Computed values

crystal	symmetry	theory	volume per atom [Å³ per atom]
orthorhombic CoCu₃Ni₂	Pmmm, orthorhombic	MACE-MPA-0 (machine-learned potential)	11.4
rhombohedral lanthanum triiodide	R3̄, rhombohedral	SevenNet-l3i5+D3(BJ) (machine-learned potential)	44.7
orthorhombic O₉Sr₃Ti₂Zr	Cmmm, orthorhombic	MACE-MPA-0 (machine-learned potential)	13.1
SnWS2Te2	P3m1	rVV10	26.1